DFT results

Hf2CSn MAX phase by GGA-PBE (remark: without LO-TO splitting) -> top zone-centre optical mode 576 1/cm
ZnSiO3 ilmenite, uniaxial strain ε = +1.5% along [1-100] by GGA-PBE -> cell length c 13.97 angstrom, mass density 5.005 g/cm^3, average nearest-neighbour interatomic distance 1.832 angstrom, shortest center-to-vertex distance in the Zn coordination polyhedron 1.980 angstrom, maximum first-shell bond length around zinc 2.003 angstrom, mean transverse strain ε_trans -0.392 %; vs measured: unstrained ZnSiO3 (ilmenite, R-3): a = 4.746, c = 13.757 Å, density = 5.253 g/cm³ (X-ray density, powder X-ray diffraction)